mBJ gives Mg3BeSeTe3 (Pmm2, No. 25) an average electron effective mass of 0.32 m₀.

r2SCAN meta-GGA predicts that rubidium tin hydride (RbSnH) (P21/m, No. 11) has an average electron effective mass of 0.17 m₀.

r2SCAN-L predicts that GaBAsSb (Cc) has an average electron effective mass of 0.28 m₀.

HSE06 hybrid DFT predicts that the La-Cu-In compound LaCu4In (F-43m, No. 216) has an average electron effective mass of 1.36 m₀.